Computed values

According to r2SCAN + T-matrix and Boltzmann transport, a La(Si) center in 4H-SiC (P6₃mc, hexagonal) (4H polytype, quasicubic silicon site, -1 charge state, defect density 1 × 10²⁰ cm⁻³, relaxation time approximation at 300 K without phonon-electron scattering) (remark: this method missed its lab check on dopants that give free carriers; the defect's scattering is probably a little low) has a 50% accumulation frequency of the lattice thermal conductivity of 5.5 THz and a cutoff phonon mean free path for 50% accumulation of κ_lat of 98 nm.
According to r2SCAN+rVV10 with HSE06 band edges, Li on W's site in 2H-WS2 (P63/mmc) (remark: a charge may not be stable) has a lowest stable charge state of -3 e.
According to r2SCAN-D4//ωB97X-D3(BJ), the gas-phase dissociative electron attachment e⁻ + RhCp(C2H4)2 → Rh(C2H4)2 + Cp⁻ (remark: not checked against measurements) has a 0 K thermochemical threshold energy of 1.76 eV.
At the r2SCAN+rVV10 level, a surface Si atom (bonded to 5 O; 2.0 Å below the adsorbate-free surface's top heavy atom) beside intact adsorbed BF3 on dehydrated a-SiO₂ (strained, exposed Si sites, 1.4 free OH nm⁻²) (coverage 0.69 × 10¹⁴ cm⁻²) (remark: one small patch, and a learned potential made the glass; the surface is metastable, as it has a lower form; at best metastable, as a reacted form is lower) shows a length of the shortest silicon–oxygen bond of 1.64 Å and a longest Si–O bond of 1.98 Å.
According to binary-encounter-Bethe (BEB) theory on Hartree-Fock orbitals with an ωB97M-V threshold, gaseous NO2 (name: nitrogen dioxide) (remark: not checked against measurements) has a maximum total ionisation cross section by electron impact of 3.96 Å² and an energy of the electron-impact ionisation cross-section maximum of 106 eV.
At the harmonic transition-state theory on r2SCAN+rVV10//rev-vdW-DF2 level, the reaction Ru(chd)(CO)3* → Ru(CO)3* + chd* on Ru(0001) precovered with 7.5 H per nm² (1.59 nm² cell, chd: 1,3-cyclohexadiene) (remark: the same calculation in rev-vdW-DF2 missed its lab check on clean surfaces' barriers; DFT didn't follow the whole path; may be too fast, as any rise to the separated fragments isn't counted) shows a log10 of the forward rate constant in s⁻¹ at 200 °C of -4.1, a log10 of the forward rate constant in s⁻¹ at 300 °C of -0.7, a log10 of the forward rate constant in s⁻¹ at 400 °C of 1.7 and a log₁₀ of the reaction probability per gas-surface collision at 300 °C, without blocking by the layer of 0.0.
At the DFT-r2SCAN level, a Sb(Ga) center in CuAu-type InGaAs₂ ((001) layers occupied alternately by In and Ga (in practice a mostly random solid solution), charge q = +2) shows an avg. Bader charge (4 As sites, 2.6 Å from defect center) of -0.57 e, an avg. Bader charge (4 Ga sites, 4.2 Å from defect center) of 0.68 e, an avg. Bader charge (4 In sites, 4.2 Å from defect center) of 0.71 e and an avg. Bader charge (3 In sites, 4.3 Å from defect center) of 0.71 e.
According to PBEsol on HSE06 geometries, a Si(Hf) center in hafnon (HfSiO₄) (charge +2, spin 1, about C1 symmetry, nucleus: O with 1 Si at 1.72 Å and 1 Hf at 2.38 Å, with the most spin) (remark: a lower, rearranged state exists) has a ¹⁷O A_iso of -9.49 MHz, a ¹⁷O dipolar hyperfine coupling T (A∥ = a_iso + 2T) of -40.7 MHz, an oxygen-17 quadrupole coupling constant (QCC) of -7.25 MHz and a Voronoi spin population of the atom of 0.563 electrons.
According to RPBE//rev-vdW-DF2, MoOCl₂* → MoCl₂* + O* on Mo(111) (remark: this method puts whole depositions too far uphill) has a Δ_rE for separately adsorbed species of 0.08 eV.
According to rev-vdW-DF2, pseudomorphic Pd on 1L-WSe₂ (remark: the same calculation in r2SCAN+rVV10 missed its lab check on wetting) has an incremental formation energy per atom of layer 1 vs. unstrained bulk metal (negative values indicate wetting) of 1.55 eV, a ΔE per atom for adding monolayer 2 from unstrained bulk metal of 0.49 eV, a ΔE per atom for adding monolayer 3 from unstrained bulk metal of 0.26 eV, a change in surface energy on adding the first monolayer, relative to the bulk metal of 2.63 J/m2 and a mean adatom binding energy in the first ML, gas-phase atom reference (positive = bound) of 2.47 eV.
At the RPBE level, a Si dangling bond (backed by three N) near the interface of SiO2 on Si3N4 (2.0 Å into the amorphous Si3N4 from interface 1, total charge 0, reaction: Si-H → bare Si + H on a nearby anion) (remark: one path at one site in one model; the products have a lower arrangement; not checked against measurements) shows a reverse reaction barrier of 1.31 eV and a reaction energy, ΔE of 1.79 eV.
According to PBE0-D3(BJ)//ωB97X-D3(BJ), the gas-phase dissociative electron attachment e⁻ + SnCl(NH2)3 → Sn(NH2)3 + Cl⁻ (remark: not checked against measurements) has a 0 K thermochemical threshold energy of 0.33 eV.
At the LAK on r2SCAN geometries level, a Zn atom (bonded to 5 O; 3.19 Å from the defect) at an O vacancy holding one H (charge -1; as H on metal; the missing O was bonded to 2 Ga and 1 Zn; nearest metals Ga at 1.9 Å, Zn at 2.5 Å, Ga at 2.9 Å, Ga at 3.1 Å and In at 3.6 Å) in amorphous form of InGaZnO₄ (remark: such values missed their lab check; a learned potential made the glass; metals trap two of the electrons, and in HSE06 such forms are almost never as stable as charge +1; includes a lasting rearrangement of the glass) shows a ⁶⁷Zn NQCC (C_Q) of -9.9 MHz.
According to transition-state theory on r2SCAN-D4//PBE0-D3(BJ), the gas-phase reaction Li(NMe2) → LiH + MeN=CH2 (remark: not checked against measurements; the saddle lies below the separated products) has a log10 of the high-pressure-limit rate constant in s⁻¹ at 200 °C of 0.8, a log10 of the high-pressure-limit rate constant in s⁻¹ at 300 °C of 3.7 and a log10 of the high-pressure-limit rate constant in s⁻¹ at 400 °C of 5.7.
At the ωB97M-V/SMD//B3LYP-D4 level, the first intermediate in the aqueous cleavage of the Si-Si bond of SiH-Si across the dimer of a nine-atom cage cut from Si(100) and capped with H (a cluster model of silicon) by HF2⁻ (3 further explicit waters, etchant at 1 mol/L, associative path; at this point: adduct) shows a Wiberg bond order (WBO) of the silicon–silicon bond to the leaving group of 0.94, a central Si atomic charge (IAO) of 0.37 e, a net atomic charge of the leaving Si from IAO population analysis of 0.04 e and a Wiberg bond index (WBI) for the new Si-F bond of 0.26.
According to harmonic transition-state theory on r2SCAN+rVV10//rev-vdW-DF2, the surface step TaI₅* + Al* ⟶ TaI₄* + AlI* on Al₃Ta(110) terminated by Al (remark: the same calculation in rev-vdW-DF2 missed its lab check on barriers; close to its periodic image, so may depend on the cell's size) has a base-10 logarithm of the per-site forward rate constant in s⁻¹ at 200 °C and unit coverages of 11.1, a base-10 logarithm of the per-site forward rate constant in s⁻¹ at 300 °C and unit coverages of 11.3 and a base-10 logarithm of the per-site forward rate constant in s⁻¹ at 400 °C and unit coverages of 11.5.
According to scalar-relativistic r2SCAN, a pair of neutral Cs and W atoms in vacuum (lowest state found, a positive value means W is the positive end of the dipole) has a dipole moment at a separation of 0.9 Å of -5.41 D, a dipole moment at a separation of 1 Å of -4.26 D, a dipole moment at a separation of 1.1 Å of -2.92 D, a dipole moment at a separation of 1.2 Å of -1.73 D, a dipole moment at a separation of 1.3 Å of -1.07 D and a dipole moment at a separation of 1.4 Å of -0.63 D.
At the DFT-r2SCAN level, interstitial H at the (114)[11̄0] symmetric tilt grain boundary in C11b MoSi₂ (lowest-energy site, one solute atom per 0.81 nm²) shows a shortest H-Mo distance from the solute of 1.81 Å, a shortest H-Si distance from the solute of 2.10 Å, a Bader charge of the hydrogen solute of -0.33 e and a Voronoi cell volume of the H solute of 9.6 Å3.
At the HSE06 (relaxed in HSE06) level, substitutional N on the O site in amorphous In-Zn-O (In:Zn = 1:2) (O site, original bond lengths Zn–O 2.00 Å, In–O 2.08 Å, Zn–O 2.09 Å, In–O 2.09 Å) (remark: a learned potential made the glass; not checked against measurements, and a related check on crystals missed; one site in one model; may include the glass's own relaxation; includes a lasting rearrangement of the glass) shows an E_CBM - E(+/0) of 0.07 eV, an E_CBM - E(0/−) of 0.64 eV, an E(+/0) - E_VBM of 2.07 eV and an E(0/−) - E_VBM of 1.49 eV.
According to LAK on r2SCAN geometries, an O atom (bonded to 2 Ga and 2 Zn; 3.05 Å from the defect) at interstitial H (charge -1; as a hydroxyl; nearest metals Ga at 2.2 Å, Ga at 2.4 Å, Zn at 2.4 Å, Zn at 2.6 Å and Zn at 2.7 Å) in amorphous oxide of Ga and Zn in the atomic ratio 1:1 (remark: such values missed their lab check; a learned potential made the glass; metals trap two of the electrons, and in HSE06 such forms are almost never as stable as charge +1; includes a lasting rearrangement of the glass) has a ¹⁷O C_Q of -3.29 MHz.
At the DD-r2SCAN level, a V(O) center in alpha-Al₂O₃ (ground-state structure at each charge state q) (remark: not checked against measurements) shows a lowest principal value of the force dipole tensor at defect charge q = +2, Fermi level at the top of the valence band (positive when it dilates the crystal) of -0.5 eV, a middle principal elastic dipole moment at charge +2, Fermi level at VBM (sign convention: positive expands the crystal) of 1.2 eV and a most positive principal value of the elastic dipole tensor for charge state +2, Fermi level pinned at the VBM (positive for an expansive defect) of 17.3 eV.
According to PBEsol + Landauer transport, W substituting for Al at the Σ5 (210)[001] symmetric tilt grain boundary in L12 Al₃Sc (areal solute density 0.89 atoms/nm²) (remark: the same calculation in r2SCAN missed its lab check on pure metals' clean boundaries; may not be converged) has a RA_doped − RA_clean of 0.57 fΩ m², a specific resistance of 2.05 fΩ m², an average probability of electron reflection of 54.2 % and a G/A (Landauer) of 0.2650 ×10¹⁵ S/m².
According to r2SCAN+rVV10, a zero-bias junction of FE Hf₀.₅Zr₀.₅O₂(001) (Pca2_1) with Ti-terminated TiN(111) on both sides (8 cation planes thick, ordered alloy, at -2% biaxial strain, rock-salt TiN strained to fit the film, abrupt single-domain model, polarization counted from cubic fluorite) (remark: the same calculation in HSE06 missed its lab check) has an electron Schottky barrier height with polarization pointing away from the interface of 1.02 eV, an electron barrier Φ_e at the interface with positive bound polarization charge of 0.59 eV, a p-type SBH (polarization away from the interface) of 3.61 eV and a hole Schottky barrier height with polarization pointing toward the interface of 4.04 eV.
At the r2SCAN+rVV10//rev-vdW-DF2 level, the reaction CpH* → (Cp)* + H* on Al/Ir-terminated IrAl(110) (remark: not checked against measurements) shows a Δ_rE for separately adsorbed species of 0.25 eV.
According to LAK with a full core hole on r2SCAN geometries, an O atom (neighbours Ga at 1.87 Å (which has 4 O), In at 2.04 Å (5 O), In at 2.19 Å (6 O)) in amorphous In-Ga-Zn oxide (In:Ga:Zn = 4:2:3) (defect-free, quenched sample 1, 1 eV broadening, energy scale calibrated to ZnO's measured peak) (remark: such values missed their lab check; a learned potential made the glass) has an O K-edge onset energy (σ = 0.25 Mb) of 532.11 eV, an O K-edge absorption centroid position in the 528–548 eV window of 538.47 eV, an O K-edge XAS peak position (1st of 2 peaks) of 534.3 eV and an O K-edge NEXAFS peak energy (2nd peak out of 2) of 537.1 eV.
According to DFT-r2SCAN, wurtzite GaN with 50% In on the cation sublattice (unstressed, one Ga₂₄In₂₄N₄₈ SQS, uniform polarity inversion across the flat-layer hexagonal state) (remark: not checked against measurements) has a ferroelectric switching barrier of 379.9 meV per formula unit, a ΔE(reversed − initial), same dopant site occupancy of 0.8 meV per formula unit and a half the switched polarization along c of 118.2 μC cm⁻².
According to ωB97M-V//ωB97X-D3(BJ), gaseous IrCl2(OH)⁻ (doublet, anion of: dichloro(hydroxo)iridium) has an electronic energy of the quartet relative to the doublet of 0.39 eV.
At the r2SCAN-D4//ωB97X-D3(BJ) level, the gas-phase ion-pair formation e⁻ + MeCp → C5H4⁻ (SMILES [C]1C=CC=C1) + CH3⁺ + e⁻ (parent molecule: methylcyclopentadienyl radical) (remark: not checked against measurements) shows a 0 K thermochemical threshold energy of 12.70 eV.
According to PBEsol + dilute-defect thermodynamics with r2SCAN vibrations, a Si(Ti) center in TiSi₂ (Cmcm, orthorhombic) (remark: not checked against measurements) has a lg c_d at thermal equilibrium, 400 °C, stoichiometric material, c_d per lattice site of -17.2, a log10 of the equilibrium defect concentration per lattice site at 400 °C with 0.2 at.% excess Si of -9.2 and a log10 of the equilibrium defect concentration per lattice site at 400 °C with 0.2 at.% excess Ti of -29.9.
According to DFT-r2SCAN, Ta₃Be₂ (P4/mbm, tetragonal) (remark: not checked against measurements; the phonons aren't converged) has an electron-phonon coupling strength λ of 0.612, a λ_tr (∥ a) of 0.622, a transport electron-phonon coupling constant λ_tr along c of 0.685 and a logarithmic average phonon frequency ω_log of 15.7 meV.
At the rev-vdW-DF2 level, the reaction Mo(N(CH3)2)4(NH3)* → Mo(HN(CH3)2)(N(CH3)2)3(NH2)* on Mo/N-terminated β-Mo2N(001) (remark: this method puts whole depositions too far uphill) shows a Δ_rE for separately adsorbed species of -1.16 eV.
At the B3LYP-D4/C-PCM level, the first transition state in the aqueous cleavage of the Si-O bond of Si(OSiH3)3-OH (a cluster model of SiO2) by HF with acetic acid (3 further explicit waters, etchant at 1 mol/L, its parts already together, associative path; at this point: Si-F forms and H transfer) shows a length of the Si–O bond to the leaving group of 1.652 Å, a magnitude of the imaginary vibrational frequency of 123 cm-1, a silicon–fluorine separation along the forming bond of 2.226 Å and a ∠(incoming group···central atom–leaving group) of 82 deg.